First-principles data

Crystal; Space group; System; Functional; Remark; Result
Ti₂Au₄Cd₃; P3̄m1; -; SOGGA; -; D(E) averaged from about 0.2 eV below to about 0.2 eV above EF 0.637 states/eV per atom
Ag₂Bi₂ZrO₄Se₂; I4/mmm; -; r2SCAN; -; "lattice parameter a 3.832 Å; c-axis length 24.92 Å; crystallographic density Dx 8.594 g/cm³; avg. NN distance rNN 2.455 Å; minimum distance from O to its nearest neighbors 2.281 Å; first-shell O bond distance (max.) 2.710 Å"
Fe₃Co₂Sn₃; R3m; P = 3 GPa; PET-OMat-S (machine-learned potential); -; atomic volume 14 Å3/atom
Fe₂WCSn; P4/mmm; -; HSE06; -; atomic volume 14 Å3/atom
Sc₄RuCo₃; P4/mmm; -; SevenNet-l3i5 (machine-learned potential); -; lowest zone-center optical phonon frequency (negative if imaginary) 54.08 cm⁻¹
Ti₃B₂O; Immm; -; HSE06; -; computed energy band gap 0.0 eV
Cu₂MnGeS₂Te₂; C2; -; SevenNet-l3i5 (machine-learned potential); -; lowest zone-center optical phonon frequency (negative if imaginary) 55.83 cm⁻¹
LaCu₂Ga₂; P4/nmm; fixed SrCu₂Ga₂ cell; AM05+U+SOC; -; D(E) averaged from about 0.2 eV below to about 0.2 eV above EF 0.666 states/eV per atom
Nb₂Co₃Al; P4/mmm; (110) in-plane biaxial strain of +1.5%; r2SCAN; -; "lattice parameter a 2.774 Å; c-axis length 10.25 Å; crystallographic density Dx 8.206 g/cm³; avg. NN distance rNN 2.542 Å; minimum distance from Al to its nearest neighbors 2.431 Å; first-shell Al bond distance (max.) 2.482 Å"
La₃Zn₂Ga₂; C2/m; -; r2SCAN; -; average distance from the Zn site to its 3 nearest neighbors 2.629 Å
YNi₄InAl₂; R3̄m; -; PBEsol; -; "D(E) averaged from about 0.2 eV below to about 0.2 eV above EF 0.596 states/eV per atom; Voigt–Reuss–Hill shear modulus 44.05 GPa; Young's modulus E in the Hill approximation 114.4 GPa; C11 204.8 GPa; C12 84.81 GPa; C13 60.79 GPa"
Pd₇Ni₂Sn₂Sb; P3̄m1; P = 12 GPa; r2SCAN; -; atomic volume 15 Å3/atom
Pd₄Ag₂AlZn; P4/mmm; -; PET-MAD-S 1.6 (machine-learned potential); -; K0 123 GPa
InFe5S8; C2/m; -; vdW-DF2; -; net spin moment 0.1 μ_B/atom
NbVPt6; P4/mmm; -; MACE-MPA-0 (machine-learned potential); -; "C44 134.7 GPa; νH 0.310; speed of sound (longitudinal, polycrystalline) 4.778 km/s; aggregate shear-wave velocity VS 2.506 km/s; θD from elastic constants 334.1 K"
BeTl₂SnTe₄; Fmm2; -; PET-OMat-S (machine-learned potential); -; atomic volume 32 Å3/atom
Ag2CdGeSe3Te; Cm; +0.5% uniaxial strain along [100]; HSE06; -; "computed direct gap Eg,dir 0.742 eV; E_strain 0.092 meV atom⁻¹; uniaxial stress (tension positive) 0.231 GPa"
Cu₃PTe₂S₂; Pc; -; PBEsol; -; "crystallographic density Dx 5.455 g/cm³; avg. NN distance rNN 2.271 Å; lattice parameter a 6.348 Å; b 6.745 Å; c-axis length 9.895 Å; β (conventional cell) 129.0 degrees"
SrPdIn; P6̄2m; -; HSE06; doubtful; D(E) averaged from about 0.2 eV below to about 0.2 eV above EF 0.444 states/eV per atom
NbWSe₄; Cm; fixed NbWS₄ cell; r²SCAN+rVV10; -; "avg. NN distance rNN 2.512 Å; average distance from the Se site to its 3 nearest neighbors 2.527 Å"
NaAl₂TaO₆; R3̄; -; PBEsol; doubtful; direction-averaged hole mass mh (harmonic mean) 2.396 m_0
Ca2TaPt4Si3; P-4m2; -; r2SCAN; -; "crystallographic density Dx 10.38 g/cm³; avg. NN distance rNN 2.589 Å; lattice parameter a 4.136 Å; c-axis length 10.53 Å; average Pt-site bond length (first coordination sphere) 2.505 Å"
Cs2H2SSe; P-1; at 1.5 GPa; MGGAC; -; direction-averaged hole mass mh (harmonic mean) 0.987 m_0
Ir4Mn; C2/m; at 2 GPa; PBEsol+SOC; -; "D(E) averaged from about 0.4 eV below to about 0.4 eV above EF 0.958 states/eV per atom; largest on-site spin moment 2.168 μB; largest single-atom μ_orb (magnitude) 0.092 μB"
Ti₂MnNi₂CoAl₂; P4̄m2; -; PBEsol; -; computed energy band gap 0.0 eV
FeCoPb; P63/mmc; -; WC; doubtful: it includes the strain energy of another functional's geometry; E_f 0.6 eV atom⁻¹
SnTeS₄; P2/m; applied [100]–[010] shear of +4.5%; N12; -; computed energy band gap 0.9 eV
RbFeO₆I; P312; P = 20 GPa; PBEsol+U+SOC; -; net spin moment 0.2 μ_B/atom
Co₆LiZnGa₄; I4/mmm; (100) in-plane biaxial strain of +1%; r2SCAN; -; "D(E) averaged from about 0.4 eV below to about 0.4 eV above EF 0.660 states/eV per atom; E_strain 2.480 meV atom⁻¹; average in-plane stress (tensile positive) 3.388 GPa"
GdY₂Ag₃In₃; Amm2; (001) in-plane biaxial strain of +1%; r2SCAN; -; net spin moment 0.8 μ_B/atom
In₇As₃Bi₄; R3m; -; r2SCAN; -; atomic volume 34 Å3/atom
SrNb₂S₆; P3̄1m; -; r2SCAN; -; E_f -1.3 eV atom⁻¹